First-principles data

Formula; Symmetry; Theory; Interband ε_2 at 3 eV; Interband ε_2 at 5 eV
CaGeSi; C2/m; r2SCAN; 20; 11